Zr<sub>3</sub>S<sub>2</sub> (space group P-62m, #189) by r2SCAN meta-GGA => density ρ 5.61 g/cm3, energy relative to the most stable decomposition products 253 meV per atom, cohesive energy per atom 5.84 eV/atom, electronic density of states at the Fermi level N(E<sub>F</sub>) 0.19 per eV per atom
TlIn3Te2 (space group P3m1) by r²SCAN+rVV10 => density ρ 7.06 g/cm3, cohesive energy per atom 2.82 eV/atom, electronic density of states at the Fermi level N(E<sub>F</sub>) 0.23 per eV per atom
scandium carbodiimide (space group C2/m, #12) by r²SCAN+rVV10 => density ρ 2.38 g/cm3, energy relative to the most stable decomposition products 7 meV per atom, cohesive energy per atom 6.37 eV/atom
NaAlTi<sub>3</sub>O<sub>8</sub> (space group Cm, #8) by r2SCAN meta-GGA => density ρ 3.82 g/cm3, energy relative to the most stable decomposition products 3 meV per atom, cohesive energy per atom 6.37 eV/atom
Li<sub>2</sub>TiS<sub>3</sub> (space group Fddd, #70) by r²SCAN+rVV10 => density ρ 2.71 g/cm3, energy relative to the most stable decomposition products -38 meV per atom, cohesive energy per atom 4.46 eV/atom
NH<sub>4</sub>NaI<sub>2</sub> (space group F-43m, #216) by r²SCAN+rVV10 => density ρ 3.37 g/cm3, energy relative to the most stable decomposition products 59 meV per atom, cohesive energy per atom 2.96 eV/atom
Th<sub>2</sub>Sn (space group P6<sub>3</sub>/mmc, #194) by r2SCAN meta-GGA => density ρ 10.70 g/cm3, cohesive energy per atom 5.50 eV/atom, electronic density of states at the Fermi level N(E<sub>F</sub>) 0.522 per eV per atom
AgInGeSe<sub>4</sub> (space group I-4, #82) by r2SCAN meta-GGA => density ρ 5.39 g/cm3, energy relative to the most stable decomposition products 22 meV per atom, cohesive energy per atom 3.18 eV/atom
Li2PdIn (space group F-43m) by r2SCAN meta-GGA => density ρ 6.08 g/cm3, energy relative to the most stable decomposition products -36 meV per atom, cohesive energy per atom 2.93 eV/atom, electronic density of states at the Fermi level N(E<sub>F</sub>) 0.35 per eV per atom
antimony trifluoride (space group Pnma, #62) by r²SCAN+D3 => density ρ 4.75 g/cm3, energy relative to the most stable decomposition products 6 meV per atom; vs expt.: SbF3 (orthorhombic, Ama2): density = 4.38 g/cm³ (298 K)
CsLuTe2 (space group R-3m) by r2SCAN meta-GGA => density ρ 6.09 g/cm3, cohesive energy per atom 3.96 eV/atom
magnesium tetraborate (space group R-3, #148) by r²SCAN+rVV10 => density ρ 2.77 g/cm3, energy relative to the most stable decomposition products 26 meV per atom, cohesive energy per atom 6.61 eV/atom
SrInGa (space group P63/mmc) by r2SCAN meta-GGA => density ρ 5.15 g/cm3, cohesive energy per atom 2.89 eV/atom, electronic density of states at the Fermi level N(E<sub>F</sub>) 0.45 per eV per atom
LuPd<sub>2</sub>B<sub>2</sub>C (space group I4/mmm, #139) by r2SCAN meta-GGA => density ρ 9.40 g/cm3, energy relative to the most stable decomposition products 132 meV per atom, cohesive energy per atom 5.90 eV/atom, electronic density of states at the Fermi level N(E<sub>F</sub>) 0.46 per eV per atom
SbO(OH) (space group P21) by r²SCAN+D4 => density ρ 4.97 g/cm3, energy relative to the most stable decomposition products 8 meV per atom
Sc<sub>4</sub>Zr<sub>4</sub>Pt<sub>7</sub>Cu (space group P4/mmm, #123) by DFT (PBEsol) => density ρ 11.56 g/cm3, electronic density of states at the Fermi level N(E<sub>F</sub>) 0.73 per eV per atom
beta-magnesium arsenide by r2SCAN meta-GGA => density ρ 3.49 g/cm3, energy relative to the most stable decomposition products 31 meV per atom, cohesive energy per atom 2.94 eV/atom; vs expt.: Mg3As2 (phase not stated): density = 3.15 g/cm³ (298 K)
CsYbBr<sub>3</sub> (space group Pm-3m, #221) by r²SCAN+rVV10 => density ρ 5.02 g/cm3, energy relative to the most stable decomposition products -27 meV per atom, cohesive energy per atom 3.67 eV/atom
rocksalt magnesium sulfide by r2SCAN meta-GGA => density ρ 2.65 g/cm3, energy relative to the most stable decomposition products -846 meV per atom; vs expt.: density = 2.66 g/cm³ (calculated from X-ray cell)
RbTaO3 (space group R-3) by r2SCAN meta-GGA => density ρ 6.40 g/cm3, cohesive energy per atom 6.29 eV/atom
Pb<sub>2</sub>FeVO<sub>6</sub> (space group I4mm, #107) by r²SCAN+U => density ρ 7.78 g/cm3
LiInTeCl2 (space group Pmn21) by r2SCAN meta-GGA => density ρ 3.62 g/cm3, energy relative to the most stable decomposition products 41 meV per atom, cohesive energy per atom 3.08 eV/atom
(H<sub>3</sub>O)PbI<sub>3</sub> (space group P6<sub>3</sub>, #173) by r2SCAN meta-GGA => density ρ 4.24 g/cm3, energy relative to the most stable decomposition products 17 meV per atom, cohesive energy per atom 2.75 eV/atom
Hf2Nb3H3 (space group P4/nmm) by r2SCAN meta-GGA => density ρ 10.12 g/cm3, energy relative to the most stable decomposition products 23 meV per atom, cohesive energy per atom 5.18 eV/atom, electronic density of states at the Fermi level N(E<sub>F</sub>) 0.71 per eV per atom